DFT results

| Compound | Theory | Lowest zone-centre optic mode frequency (negative when imaginary) [cm⁻¹] |
|---|---|---|
| A15 V3Ge | AM05 | 145.6 |